Calculated properties

In<sub>3</sub>S<sub>4</sub> (Cmmm), at the lattice parameters of Sc<sub>3</sub>S<sub>4</sub> by LDA+SOC -> density of states within about 0.2 eV of the Fermi level 0.128 states/eV per atom
Ti2TaC (P63/mmc), at 20 GPa by DFT (PBEsol) -> density of states within about 0.2 eV of the Fermi level 0.812 states/eV per atom
Ru4NiSi5 (C2/m) by DFT-LDA -> density of states within about 0.2 eV of the Fermi level 0.532 states/eV per atom
Mo<sub>8</sub>Ta (I4/mmm), pressurized to 4.5 GPa by DFT (PBEsol) (remark: doubtful: the k-mesh, or the interpolation on it, may be too coarse) -> density of states within about 0.2 eV of the Fermi level 0.549 states/eV per atom
A15 AuZr<sub>3</sub> by LAK -> density of states within about 0.2 eV of the Fermi level 0.940 states/eV per atom
Cs (cesium) (Im-3m) by DFT-LDA -> density of states within about 0.2 eV of the Fermi level 1.291 states/eV per atom, mean Fermi velocity 5.253 10⁵ m/s, shear modulus (Hill average) 3.08 GPa, Young's modulus (Hill average) 7.93 GPa, elastic constant C11 8.98 GPa, elastic constant C12 4.90 GPa [experimental value: shear modulus = 0.66 GPa (bcc), Young's modulus = 1.7 GPa (bcc, 298 K), C11 = 2.47 GPa (bcc, single crystal, 78 K), C12 = 2.06 GPa (cubic, single crystal, 78 K)]
1T-titanium disulfide, +1% uniaxial strain parallel to [0001] by GFN1-xTB (tight binding) (remark: doubtful: it relaxed to a cell whose proportions differ from the given one's by over 8%) -> density of states within about 0.2 eV of the Fermi level 1.630 states/eV per atom, mean Fermi velocity 0.506 10⁵ m/s, energy relative to the unstrained cell 0.100 meV/atom, uniaxial stress, positive in tension 0.628 GPa
InPd<sub>3</sub>Sc<sub>4</sub> (R-3m) by DFT (PBEsol) -> density of states within about 0.2 eV of the Fermi level 0.653 states/eV per atom, shear modulus (Hill average) 36.77 GPa, Young's modulus (Hill average) 99.23 GPa, elastic constant C11 163.3 GPa, elastic constant C12 91.79 GPa, elastic constant C13 75.06 GPa
AgSbTe<sub>2</sub> (silver antimony telluride) (R-3m) by OFR2 -> density of states within about 0.2 eV of the Fermi level 0.254 states/eV per atom, mean Fermi velocity 6.387 10⁵ m/s, energy relative to the Cmmm structure -88.10 meV/atom
GePb<sub>4</sub>Sn (Cm), -3% uniaxial strain parallel to [010] by r2SCAN meta-GGA -> density of states within about 0.2 eV of the Fermi level 0.200 states/eV per atom, energy relative to the unstrained cell 3.701 meV/atom, uniaxial stress, positive in tension -1.084 GPa
GaRhZn<sub>2</sub> (P2<sub>1</sub>/m) by r2SCAN meta-GGA -> density of states within about 0.2 eV of the Fermi level 0.360 states/eV per atom
Al<sub>4</sub>CoPt<sub>2</sub> (P4/mmm) by DFT-LDA -> density of states within about 0.2 eV of the Fermi level 0.550 states/eV per atom, spin polarisation near the Fermi level -16.76 %, largest spin moment on one atom 0.575 μB